Simulation summary

When the reaction Al-O + NH3 → Al-NH2 + H-O of one molecule with one Al-O bond in Al2O3 glass (single 1.88 Å bond picked for low TS energy, attacked Al 5-fold coordinated by O, leaving O 3-fold coordinated by Al with its other bonds at 94° and 131° to this one) is calculated with r²SCAN on r²SCAN+rVV10 geometries (remark: barely checked against measurements; a learned potential made the glass; other bonds change too; probably about 0.2 eV too low, to judge by coupled cluster on molecules; the search is unsure in glasses with a metal; the attacked bond doesn't fully break), the transition-state energy relative to the gas-phase molecule and pristine glass is 0.67 eV.
We ran optB88-vdW//r²SCAN+rVV10 on the reaction O-[C4H12NSi]* + Ru(EtCp)(dmpd) → O-Ru(EtCp)* + [C4H12NSi]dmpd (Ru(EtCp)(dmpd) = (2,4-dimethylpentadienyl)(ethylcyclopentadienyl)ruthenium) at a full inhibitor layer of bis(dimethylamino)dimethylsilane (bound by SiMe2(NMe2)2 + H* → SiC4H12N* + C2H7N; 2.1 per nm²), less one molecule per cell, on amorphous SiO2 with 4.1 OH per nm² (1.45 nm² cell) (remark: not checked against measurements; from a constrained structure, not a true saddle; one patch of a glass that a learned potential made; the reference layer relaxed to a lower form; the slab has a lower form) and found that its apparent barrier (transition state vs. separated reactants) is 2.54 eV and its activation barrier relative to the adsorbed state is 3.73 eV.
We ran HSE06-D3(BJ)//r²SCAN+rVV10 on the reaction O-H* + HfCp(NMe2)3 → O-Hf(C5H5)(NMe2)2* + HNMe2 (HfCp(NMe2)3 = (cyclopentadienyl)tris(dimethylamido)hafnium) at a full inhibitor layer of butyltrihydroxysilane (bound by Si(nBu)(OH)3 + OH* → SiC4H11O3* + H2O; 4.2 per nm²), less one molecule per cell, on amorphous HfO2 surface with an OH density of 6.7 nm⁻² (1.19 nm² of surface per supercell) (remark: not checked against measurements; a lower path may exist; from a constrained structure, not a true saddle; one patch of a glass that a learned potential made; the reference layer relaxed to a lower form) and found that its apparent barrier (transition state vs. separated reactants) is 3.83 eV, its activation barrier relative to the adsorbed state is 4.74 eV and its inhibitor-induced shift in transition-state energy (inhibited minus uninhibited surface, each at its best site) is 5.58 eV.
When the reaction Si-O + HCl → Si-Cl + H-O of one molecule with one Si-O bond in amorphous Si2N2O (lowest found in a search over such bonds) is calculated with PBE0-D3(BJ) on r²SCAN+rVV10 geometries (remark: barely checked against measurements; a learned potential made the glass; probably about 0.2 eV too low, to judge by coupled cluster on molecules; the molecule may have easier ways to react; the attacked bond doesn't fully break), the transition-state energy relative to the gas-phase molecule and pristine glass is 0.33 eV.
We ran r²SCAN+rVV10 on the reaction Hf(NMe2)4 → C8H23HfN4* + H* (by C-H scission; Hf(NMe2)4 = tetrakis(dimethylamido)hafnium) at a full inhibitor layer of butylphosphonic acid (bound by BuPO3H2 → PC4H10O3* + H*; 3.8 per nm²) on bare TiSi2 (C54) (001) (1.57 nm² of surface per supercell) (remark: not checked against measurements; an unconfirmed saddle; the slab has a lower form) and found that its apparent barrier (transition state vs. separated reactants) is 0.62 eV, its activation barrier relative to the adsorbed state is 1.47 eV and its inhibitor-induced shift in transition-state energy (inhibited minus uninhibited surface, each at its best site) is 3.08 eV.
When the reaction [C4H7O]* + Hf(NMe2)4 → NMe2* + [C4H7O]Hf(NMe2)3* (Hf(NMe2)4 = tetrakis(dimethylamido)hafnium) at a full inhibitor layer of butanal (bound by butanal → C4H7O* + ½ H2; 5.9 per nm²) on bare Mo(110) (1.54 nm² cell) is calculated with r²SCAN+rVV10 (remark: not checked against measurements; from a constrained structure, not a true saddle), the apparent barrier (transition state vs. separated reactants) is 5.29 eV and the activation barrier relative to the adsorbed state is 5.90 eV.
When the reaction [I]* + HfCp(NMe2)3 → NMe2* + [I]Hf(C5H5)(NMe2)2 (HfCp(NMe2)3 = (cyclopentadienyl)tris(dimethylamido)hafnium) at a full inhibitor layer of iodoethane (bound by EtI → C2H4* + I* + ½ H2; 2.5 per nm²) on bare (0001) face of ruthenium (1.57 nm² of surface per supercell) is calculated with rev-vdW-DF2//r²SCAN+rVV10 (remark: not checked against measurements; from a constrained structure, not a true saddle), the apparent barrier (transition state vs. separated reactants) is 1.75 eV and the activation barrier relative to the adsorbed state is 2.49 eV.
When the reaction N-H* + HfCl4 → N-HfCl3* + HCl at a full inhibitor layer of acetic acid (bound by AcOH + NH2* → C2H3O2* + NH3; 4.3 per nm²), less one molecule per cell, on a-Si3N4 with 4.3 NH2/nm² and 4.3 NH/nm² (1.16 nm² of surface per supercell) is calculated with ωB97M-V//r²SCAN+rVV10 (remark: not checked against measurements; its edge-sharing tetrahedra may be unusually reactive; one patch of a glass that a learned potential made; the slab has a lower form), the apparent barrier (transition state vs. separated reactants) is -0.68 eV, the activation barrier relative to the adsorbed state is 1.64 eV, the inhibitor-induced shift in transition-state energy (inhibited minus uninhibited surface, each at its best site) is 0.65 eV, the energy of the adsorbed products relative to the separated reactants is -0.86 eV and the reaction energy including product desorption, relative to the separated reactants is -0.75 eV.